First-principles data

- defect complex V_O + 2 H near the heterointerface of an amorphous Al2O3 film on amorphous InGaZnO4, 5.1 Å deep in a-Al2O3, measured from interface 1: HSE06 (remark: one site in one model; a nearby site is lower; a lower state of another sort isn't counted; a lower structure may be missing; the passivant doesn't stay bonded at the defect; not checked against measurements) binding energy (positive if bound) relative to 2 separate atoms of interstitial H 5.2 Å into the amorphous Al2O3, Fermi level at the VBM of amorphous InGaZnO4 -0.38 eV, energy gained by binding 2 separate interstitial H atoms from 5.2 Å into a-Al2O3 (positive if bound), EF at the middle of the a-InGaZnO4 band gap -0.38 eV
- amorphous In-Ga-Zn oxide (In:Ga:Zn = 5:1:3), O atom (bonded to 1 In and 3 Zn; 2.76 Å from the defect) at an O vacancy (charge +2; the missing O was bonded to 1 In, 1 Ga and 2 Zn; nearest metals Zn at 2.0 Å, Zn at 2.3 Å, In at 2.6 Å, Ga at 2.9 Å and Ga at 3.2 Å): r2SCAN (remark: such values missed their lab check; a learned potential made the glass; includes a lasting rearrangement of the glass) ¹⁷O quadrupolar coupling constant C_Q -2.72 MHz, quadrupolar asymmetry 0.09
- Ta(HBr)NBr3 adsorbed on N-terminated ε-TaN(10-11): rev-vdW-DF2 (remark: some starts fell apart, so it may be short-lived) Ta–N bond length in the adsorbate 1.86 Å
- WC-type NbN, after r2SCAN structural relaxation: LAK + Boltzmann transport with a constant mean free path (remark: not checked against measurements) orbital contribution to the transverse MR ratio (3-axis avg., B·λ = 100 T·nm) 1.4 %, orbital contribution to the transverse MR ratio (3-axis avg., B·λ = 1000 T·nm) 110 %, longitudinal orbital MR ratio [ρ(B) − ρ(0)]/ρ(0) at Bℓ = 100 T nm, three-axis mean 0.034 %, longitudinal orbital MR ratio [ρ(B) − ρ(0)]/ρ(0) at Bℓ = 1000 T nm, three-axis mean 0.81 %
- gas-phase dissociative electron attachment e⁻ + MoCl2(PMe3) → MoCl2⁻ + PMe3: r2SCAN-D4//ωB97X-D3(BJ) (remark: not checked against measurements) thermodynamic energy threshold E_thr at 0 K -0.54 eV
- clean Pt(111), reaction Ru(tmm)(CO)3 → Ru(tmm)(CO)2* + CO* (Ru(tmm)(CO)3 = tricarbonyl(trimethylenemethane)ruthenium) at a full inhibitor layer of aniline (bound by aniline → aniline*; 1.8 per nm²), 1.67 nm² periodic slab model: optB88-vdW//r2SCAN+rVV10 (remark: not checked against measurements; the inhibitors move aside, over an unknown barrier) energy of the adsorbed products relative to the separated reactants -2.21 eV
- charge-compensated Er-doped tetragonal ZrO2 (P42/nmc) with Er on 6.25% of cation sites and vacancies on 1.56% of O sites, zero pressure, one Zr30Er2O63 SQS: r2SCAN+rVV10 (remark: this method missed its lab check) energy difference from the polar Pca2_1 phase, E − E(Pca2_1) -2.3 meV per formula unit
- Cr3Si-type Mo3Al: TASK (remark: not checked against measurements) G/A (ballistic) across (001) 0.556 ×10¹⁵ S/m², G/A (ballistic) across (110) 0.488 ×10¹⁵ S/m², G/A (ballistic) across (111) 0.498 ×10¹⁵ S/m², orientation-averaged ballistic conductance per unit area 0.515 ×10¹⁵ S/m²